DFT results

the gas-phase reaction SiH2(NEt2)2 + NH3 → SiH2(NH2)(NEt2) + HNEt2 / ωB97M-V//PBE0-D3(BJ) (remark: not checked against measurements; the barrier from the reactants' complex may be much higher) / one-step activation enthalpy at 298 K relative to the separated reactants 112.9 kJ/mol / activation Gibbs energy ΔG‡ at 298 K and 1 bar for a single step, with separated reactants as the zero of energy 164 kJ/mol / activation Gibbs energy ΔG‡ at 500 K and 1 bar for a single step, with separated reactants as the zero of energy 198 kJ/mol / activation Gibbs energy ΔG‡ at 700 K and 1 bar for a single step, with separated reactants as the zero of energy 232 kJ/mol
aqueous reaction of water with Si(OH)$_3$-NHSiH$_3$ (a model cluster for silicon nitride) that breaks the Si–N bond with the help of H$_2$PO$_4$⁻, with 3 extra explicit water molecules and 1 M etchant, via an associative route / ωB97M-V/SMD//B3LYP-D4 (remark: this method missed its lab check) / E$_{el}$(product complex) − E$_{el}$(separated reactants) -82.5 kJ/mol